1. V_P near the interface of an Al2O3 layer on the In-terminated InP(001) surface, 7.9 Å into the InP from interface 2, the lower cation-terminated (001) face of InP against Al2O3, at a site bonded to 4 In: HISS (remark: one site in one model; shallow levels aren't counted) stable charge state q at EF = EV (InP) 3 e, stable charge state at the CBM of InP -1 e